First-principles data

loss of one I atom from adsorbed MoOI3 to the Mo(321) surface, leaving MoOI2* and I* by harmonic transition-state theory on RPBE//rev-vdW-DF2 (remark: a bond is so stretched that an adsorbate may be little more than its pieces; the barrier may be too low, as DFT didn't follow the whole path) => base-10 logarithm of the per-site reverse rate constant in s⁻¹ at 300 °C and unit coverages 2.5
the reaction TiCpCl3* → TiCpCl2* + Cl* on Si-terminated C54-TiSi2(111) precovered with 18.4 Si per nm², 1.36 nm² cell by harmonic transition-state theory on r2SCAN+rVV10//rev-vdW-DF2 (remark: the same calculation in rev-vdW-DF2 missed its lab check on clean surfaces' barriers; the surface itself rearranges; the layer rearranges into a lower form than its reference; an adsorbed state may be short-lived; the layer is metastable; only an estimate, as no saddle converged; may be too fast, as any rise to the separated fragments isn't counted; a reactant or product has no intact minimum) => base-10 logarithm of the per-site reverse rate constant in s⁻¹ at 300 °C and unit coverages 0.7
CHNH* → CH* + NH* on Si-terminated PtSi(011) (b < a < c) by harmonic transition-state theory on RPBE//rev-vdW-DF2 (remark: the surface itself rearranges) => base-10 logarithm of the per-site reverse rate constant in s⁻¹ at 300 °C and unit coverages 1.6
decomposition of adsorbed SiH3OH to adsorbed SiH3 and adsorbed OH on the Ru(10-15) surface by harmonic transition-state theory on rev-vdW-DF2 (remark: this method missed its lab check on barriers; it probably has a faster way to split; only an estimate, as no saddle converged; a reactant or product has no intact minimum) => base-10 logarithm of the per-site reverse rate constant in s⁻¹ at 300 °C and unit coverages 2.8
loss of one H atom from adsorbed BHF2 to the Rh(111) surface, leaving BF2* and H* by harmonic transition-state theory on RPBE//rev-vdW-DF2 (remark: no saddle, as the path falls straight to the products; a reactant or product has no intact minimum) => base-10 logarithm of the per-site reverse rate constant in s⁻¹ at 300 °C and unit coverages 7.5
the reaction IrCl3* + Zn* → IrCl2* + ZnCl* on Ir(111) by harmonic transition-state theory on optB88-vdW//rev-vdW-DF2 (remark: the same calculation in rev-vdW-DF2 missed its lab check on barriers; a bond is so stretched that an adsorbate may be little more than its pieces; the saddle is only one stage's, and another may be higher; DFT didn't follow the whole path) => base-10 logarithm of the per-site reverse rate constant in s⁻¹ at 300 °C and unit coverages 5.7
decomposition of chemisorbed or physisorbed AlH(CH3)F to surface-bound AlH(CH3) and F on Al/Rh-terminated RhAl(110) by harmonic transition-state theory on RPBE//rev-vdW-DF2 (remark: a bond is so stretched that an adsorbate may be little more than its pieces; the saddle has no imaginary mode on a rigid slab) => base-10 logarithm of the per-site reverse rate constant in s⁻¹ at 300 °C and unit coverages 8.8
SiH3Cl* → SiH2Cl* + H* on Si-terminated CoSi2(111) with 16.1 Si/nm² preadsorbed, slab cell with a surface area of 1.12 nm² by harmonic transition-state theory on RPBE//rev-vdW-DF2 (remark: DFT didn't follow the whole path) => base-10 logarithm of the per-site reverse rate constant in s⁻¹ at 300 °C and unit coverages 0.9, log10 of the fraction of gas-phase collisions with the surface that lead to reaction at 300 °C -10.1
CCCC* → 2 C2* on Al/Co-terminated CoAl(110) by harmonic transition-state theory on rev-vdW-DF2 (remark: this method missed its lab check on barriers; the program warned about an electronic state) => base-10 logarithm of the per-site reverse rate constant in s⁻¹ at 300 °C and unit coverages 2.2
formation of Ti(N(CH3)2)2Cl* and AlH(CH3)2Cl* from Ti(N(CH3)2)2Cl2* and AlH(CH3)2* on the Al termination of γ-TiAl(110) by harmonic transition-state theory on rev-vdW-DF2 (remark: this method missed its lab check on barriers; a bond is so stretched that an adsorbate may be little more than its pieces; the saddle is only one stage's, and another may be higher; DFT didn't follow the whole path) => base-10 logarithm of the per-site reverse rate constant in s⁻¹ at 300 °C and unit coverages 5.9
reaction Ni(PF3)3* → Ni(PF3)2* + PF3* on Ni-terminated δ-Ni2Si(100) (axes b < a < c) by harmonic transition-state theory on rev-vdW-DF2 (remark: this method missed its lab check on barriers; a reactant or product has no intact minimum) => base-10 logarithm of the per-site reverse rate constant in s⁻¹ at 300 °C and unit coverages 6.8
surface reaction SiH2F2(a) → SiH2F(a) + F(a) on the Si termination of hexagonal MoSi2(10-11) by harmonic transition-state theory on optB88-vdW//rev-vdW-DF2 (remark: the same calculation in rev-vdW-DF2 missed its lab check on barriers; the surface itself rearranges; a pose with a barely broken bond is lower) => base-10 logarithm of the per-site reverse rate constant in s⁻¹ at 300 °C and unit coverages 3.5
I atom transfer from adsorbed WO2I2 to the Si-terminated (112) surface of tetragonal WSi2, leaving WO2I* by harmonic transition-state theory on optB88-vdW//rev-vdW-DF2 (remark: the same calculation in rev-vdW-DF2 missed its lab check on barriers; the saddle is mainly another motion than the bond's breaking) => base-10 logarithm of the per-site reverse rate constant in s⁻¹ at 300 °C and unit coverages 2.6, log10 of the fraction of gas-phase collisions with the surface that lead to reaction at 300 °C 0.0
cleavage of adsorbed cyclo[CH(SiI)CHCHCHCH] into adsorbed cyclopentadienyl and adsorbed SiI on the Si-terminated NbSi2(10-12) surface by harmonic transition-state theory on RPBE//rev-vdW-DF2 (remark: a pose with a barely broken bond is lower; the barrier may be too low, as DFT didn't follow the whole path) => base-10 logarithm of the per-site reverse rate constant in s⁻¹ at 300 °C and unit coverages 4.8
SiO* → O* + Si* on Al-terminated Al3Ti(110) by harmonic transition-state theory on RPBE//rev-vdW-DF2 (remark: no saddle, as the path falls straight to the products) => base-10 logarithm of the per-site reverse rate constant in s⁻¹ at 300 °C and unit coverages 4.7, log10 of the fraction of gas-phase collisions with the surface that lead to reaction at 300 °C 0.0
reaction of surface-bound Mo(NH2)Br2 with one hydrogen adatom that leaves Mo(NH2)Br and HBr adsorbed on the Mo/N-terminated (001) face of beta-phase Mo2N by harmonic transition-state theory on r2SCAN+rVV10//rev-vdW-DF2 (remark: the same calculation in rev-vdW-DF2 missed its lab check on barriers; the program warned about an electronic state; close to its periodic image, so may depend on the cell's size; no saddle, and the path may rise further) => base-10 logarithm of the per-site reverse rate constant in s⁻¹ at 300 °C and unit coverages 8.8
AlH3–N(CH3)3 bond cleavage in adsorbed AlH3(N(CH3)3), leaving AlH3* and N(CH3)3*, on the Al/Ir-terminated (110) surface of IrAl by harmonic transition-state theory on RPBE//rev-vdW-DF2 (remark: a bond is so stretched that an adsorbate may be little more than its pieces; it probably has a faster way to split) => base-10 logarithm of the per-site reverse rate constant in s⁻¹ at 300 °C and unit coverages 10.7
the reaction Al(CH3CH(CH2)CH3)3Cl* + TaCl4* → Al(CH3CH(CH2)CH3)2Cl* + Ta(CH3CH(CH2)CH3)Cl4* on Al-terminated Al3Ta(110) by harmonic transition-state theory on r2SCAN+rVV10//rev-vdW-DF2 (remark: the same calculation in rev-vdW-DF2 missed its lab check on barriers; a pose with a barely broken bond is lower; the surface itself rearranges) => base-10 logarithm of the per-site reverse rate constant in s⁻¹ at 300 °C and unit coverages -5.1
loss of one I atom from adsorbed BH2I to the Cu(111) surface, leaving BH2* and I* by harmonic transition-state theory on RPBE//rev-vdW-DF2 (remark: no saddle, as the path falls straight to the products; a reactant or product has no intact minimum) => base-10 logarithm of the per-site reverse rate constant in s⁻¹ at 300 °C and unit coverages 8.2
elementary step NH3(ads) + F(ads) → NH2(ads) + HF(ads) on the Al-terminated (100) surface of RuAl by harmonic transition-state theory on rev-vdW-DF2 (remark: this method missed its lab check on barriers) => base-10 logarithm of the per-site reverse rate constant in s⁻¹ at 300 °C and unit coverages 10.5
reaction HF* + O* → OH* + F* on Al-terminated θ-CuAl2(001) by harmonic transition-state theory on RPBE//rev-vdW-DF2 => base-10 logarithm of the per-site reverse rate constant in s⁻¹ at 300 °C and unit coverages 0.9
decomposition of adsorbed SiH3SiH2 to adsorbed SiH3 and adsorbed SiH2 on the W(110) surface by harmonic transition-state theory on rev-vdW-DF2 (remark: this method missed its lab check on barriers; the path may rise further; the barrier may be far too high, as the path may not begin at the reactant's lowest pose; only an estimate, as no saddle converged; further bonds break past the saddle) => base-10 logarithm of the per-site reverse rate constant in s⁻¹ at 300 °C and unit coverages -6.6
SiH3N(CH3)2* ⟶ SiH2N(CH3)2* + H* at the Si-terminated (011) facet of IrSi (lattice constants b < a < c) by harmonic transition-state theory on rev-vdW-DF2 (remark: this method missed its lab check on barriers; it probably has a faster way to split; the saddle is mainly another motion than the bond's breaking) => base-10 logarithm of the per-site reverse rate constant in s⁻¹ at 300 °C and unit coverages -1.0, log10 of the fraction of gas-phase collisions with the surface that lead to reaction at 300 °C 0.0
reaction SiH4* → SiH3* + H* on Ni/Si-terminated NiSi(111) precovered with 1.3 (Cp) per nm², slab cell with a surface area of 1.54 nm² by harmonic transition-state theory on rev-vdW-DF2 (remark: this method missed its lab check on clean surfaces' barriers; the barrier may be too low, as DFT didn't follow the whole path) => base-10 logarithm of the per-site reverse rate constant in s⁻¹ at 300 °C and unit coverages 0.4, log10 of the probability of reaction per impinging gas molecule at 300 °C, provided the layer does not block it -1.5